WC run on tetragonal Cu2Sb (dicopper antimonide) in P4/nmm, #129, V_Sb⁰ center, Sb-rich case, periodic cell with 24 atoms (remark: doubtful: it includes the strain energy of another functional's geometry) finished: E_f = 2.23 eV
DFT (LDA) run on hexagonal niobium tungsten telluride NbWTe4 in P-6m2, #187, Nb_i⁰ center, 24-atom supercell, referenced to the pure elements (remark: doubtful: it includes the strain energy of another functional's geometry) finished: E_f = 1.09 eV
DFT-PBEsol run on tetragonal SeTeZn2 in P-4m2, #115, V_Se⁰ center, 32-atom supercell, referenced to the pure elements finished: E_f = 3.37 eV
DFT (LDA) run on rhombohedral cobalt nickel silicide CoNiSi4 in R-3m, #166, V_Ni⁰ center, 24-atom supercell, referenced to the pure elements finished: E_f = 2.91 eV
DFT-PBE run on orthorhombic PdSSe in Pca21, #29, S_Se⁰ center, 24-atom supercell, referenced to the pure elements (remark: doubtful: it includes the strain energy of another functional's geometry) finished: E_f = -0.24 eV
DFT-PBE run on CsCl-type RuZr, Ru_Zr⁰ center, Zr-rich case, periodic cell with 32 atoms finished: E_f = 4.01 eV
PBE+D3(BJ) run on monoclinic BrCY in C2/m, #12, C_i⁰ center, 24-atom supercell, referenced to the pure elements finished: E_f = 1.99 eV
LAK run on trigonal AsGa3Sb2 in P3m1, #156, V_Ga⁰ center (next to 4 Sb), 24-atom supercell, referenced to the pure elements (remark: doubtful: it includes the strain energy of another functional's geometry) finished: E_f = 2.58 eV
DFT-r2SCAN run on orthorhombic titanium tantalum silicide TiTaSi4 in Amm2, #38, H_i⁰ center, 30-atom supercell, referenced to the pure elements finished: E_f = 1.45 eV
PET-OMAD-S (machine-learned potential) run on trigonal titanium tantalum telluride TiTaTe4 in P-3m1, #164, V_Te⁰ center (next to 3 Ti), 24-atom supercell, referenced to the pure elements (remark: doubtful: it includes the strain energy of another functional's geometry) finished: E_f = 2.42 eV
DFT-PBE run on hexagonal niobium tin sulfide NbSnS2 in P63/mmc, #194, V_Nb⁰ center, 32-atom supercell, referenced to the pure elements finished: E_f = 5.06 eV
rVV10 run on FePTe3, P_Te⁰ center in a sheet, 30-atom supercell, referenced to the pure elements (remark: doubtful: it includes the strain energy of another functional's geometry) finished: E_f = -0.09 eV
rSCAN run on tetragonal Fe-Co compound Fe2Co3 in I4/mmm, #139, Fe_Co⁰ center (14-fold site), Fe-rich case, periodic cell with 25 atoms (remark: doubtful: it includes the strain energy of another functional's geometry) finished: E_f = -0.25 eV
MS2 run on triclinic sodium tin oxide Na4SnO3 in P1, #1, V_Na⁰ center (site 4 of 4), 32-atom supercell, referenced to the pure elements (remark: doubtful: it includes the strain energy of another functional's geometry) finished: E_f = 2.17 eV
MACE-MPA-0 (machine-learned potential) run on orthorhombic BaZrO3 (barium zirconate) in Cmmm, #65, V_Ba⁰ center, biaxially strained by +0.8% in the (110) plane, supercell of 30 atoms, pure-element chemical potentials finished: E_f = 7.83 eV
SCAN run on TlBiS2 in R-3m, neutral Tl vacancy, 28-atom cell, from the pure elements (remark: doubtful: it includes the strain energy of another functional's geometry) finished: E_f = 1.41 eV
DFT-PBEsol run on PtSn4 in C2/c, neutral Sn vacancy, 30-atom cell, Sn-rich finished: E_f = 1.20 eV
PET-OMat-S (machine-learned potential) run on Ag2Ti2SiGe in Pmn21, neutral Si-on-Ag antisite (next to 2 Ag, 3 Ge, 1 Si and 6 Ti), 24-atom cell, from the pure elements finished: E_f = 0.32 eV
DFT-PBEsol run on NbWS4, neutral S vacancy (next to 1 Nb and 2 W) in a sheet, 36-atom cell, from the pure elements finished: E_f = 2.96 eV
SevenNet-l3i5 (machine-learned potential) run on orthorhombic sodium zinc sulfide Na2ZnS2 in Ibam, #72, V_Zn⁰ center, 30-atom supercell, referenced to the pure elements finished: E_f = 2.32 eV
vdW-DF-cx run on orthorhombic Ta-Nb-Al compound TaNb2Al9 in Immm, #71, H_i⁰ center, 36-atom supercell, referenced to the pure elements (remark: doubtful: it includes the strain energy of another functional's geometry) finished: E_f = 0.50 eV
DFT-r2SCAN run on trigonal S2Se3TeZn6 in P3m1, #156, S_Se⁰ center (site 1 of 3), 36-atom supercell, referenced to the pure elements finished: E_f = -0.22 eV
DFT-r2SCAN run on tetragonal As2MgP4Zn2 in P-42m, #111, As_Mg⁰ center, 36-atom supercell, referenced to the pure elements finished: E_f = 1.84 eV
PET-OMat-S (machine-learned potential) run on hexagonal BrNNa2 in P-6m2, #187, V_Na⁰ center (next to 3 Br, 3 N and 3 Na), 32-atom supercell, referenced to the pure elements finished: E_f = 0.20 eV
DFT-PBEsol run on Mg4InSb in R-3m, neutral Mg-on-In antisite, 24-atom cell, from the pure elements finished: E_f = 1.36 eV
r2SCAN+D3(BJ) run on zirconium tin telluride ZrSnTe4, V_Te⁰ center (next to 2 Sn and 1 Zr) in a sheet, 36-atom supercell, referenced to the pure elements (remark: doubtful: it includes the strain energy of another functional's geometry) finished: E_f = 0.45 eV
optB88-vdW run on trigonal MoS2Se2Ta in P3m1, #156, V_S⁰ center (next to 3 Ta), 24-atom supercell, referenced to the pure elements (remark: doubtful: it includes the strain energy of another functional's geometry) finished: E_f = 3.27 eV
DFT (LDA) run on Ga3Al2BAsSb5 in P1, neutral B interstitial, 24-atom cell, from the pure elements (remark: doubtful) finished: E_f = 2.23 eV
DFT-r2SCAN run on BaAlBO3F2 in P-62c, neutral Ba vacancy, 48-atom cell, from the pure elements finished: E_f = 12.76 eV
DFT-PBEsol run on CdSbSe3, neutral Sb vacancy in a sheet, 30-atom cell, from the pure elements (remark: doubtful) finished: E_f = 1.53 eV
SevenNet-l3i5 (machine-learned potential) run on rhombohedral LiNaNbO6Ta in R3, #146, V_Li⁰ center, 40-atom supercell, referenced to the pure elements finished: E_f = 4.57 eV
LAK run on trigonal SSeTe2Zn4 in P3m1, #156, S_Te⁰ center (site 2 of 2), 32-atom supercell, referenced to the pure elements (remark: doubtful: it includes the strain energy of another functional's geometry) finished: E_f = -1.02 eV